Computed values

Formula & Symmetry & Theory & Result \\
\hline
C8H5BrO4 & P-1, triclinic & r²SCAN+rVV10 & Br 4p orbital occupancy per atom 5.0; centroid of the occupied Br 4p PDOS (E_VBM = 0) -1.64 eV \\
In3AgZr4 & I4/mmm, tetragonal & DFT-r2SCAN & real permittivity ε′ at 633 nm 1.6; imaginary relative permittivity (2nk) at 633 nm 13 \\
ReCuO3F2 & P2_1/m, monoclinic & DFT-r2SCAN & computed Eg^dir 0.55 eV; computed band gap with SOC 0.35 eV \\
C5H3Cl2HgI2N & C2/c, monoclinic & r²SCAN+rVV10 shifted to the HSE06 gap & static refractive index n(0) 1.97; optical dielectric constant 3.90; refractive index at 589 nm 2.05; long-wavelength birefringence 0.193; optical birefringence at 589 nm 0.233; νd 17 \\